Calculated properties

Crystal & System & Functional & Remark & Result \\
\hline
the gas-phase oxidative addition Ru(CH2CHCHCH2)(CO)2 + SiH2Cl2 → RuH(CH2CHCHCH2)(SiHCl2)(CO)2 & - & r2SCAN-D4//ωB97X-D3(BJ) & the same calculation in ωB97M-V missed its lab check on activation energies; a far lower saddle may exist & transition-state enthalpy at 298 K (relative to the separated reactants, singlet path, step 2 of 2) 23.7 kJ/mol \\
amorphous phase of In-Ga-Zn-O with 2:1:1 cation stoichiometry & O atom (bonded to 2 In, 1 Ga and 1 Zn; 2.89 Å from the defect) at interstitial H (charge -1; as H on metal; nearest metals Ga at 1.8 Å, In at 2.0 Å, Zn at 2.5 Å, In at 3.1 Å and Ga at 3.2 Å) & LAK on r2SCAN geometries & such values missed their lab check; a learned potential made the glass; usually not the lowest form at this charge & quadrupole coupling C_Q of ¹⁷O -2.75 MHz \\